- gas-phase reaction Mo(MeCp)(CO)(NO) + Si(OH)(NH2)3 → MoH(OSi(NH2)3)(MeCp)(CO)(NO), second reactant: a molecular model of a silanol on nitride; surface modeled: silicon nitride: transition-state theory with Eckart tunneling on PBE0-D3(BJ)//ωB97X-D3(BJ) (remark: not checked against measurements; overstated, as the saddle lies below the reactants) log10 of the high-pressure-limit rate constant (cm³ molecule⁻¹ s⁻¹) at 100 °C -12.4, log10 of the high-pressure-limit rate constant (cm³ molecule⁻¹ s⁻¹) at 200 °C -13.3, log10 of the high-pressure-limit rate constant (cm³ molecule⁻¹ s⁻¹) at 300 °C -13.8, log10 of the high-pressure-limit rate constant (cm³ molecule⁻¹ s⁻¹) at 400 °C -14.2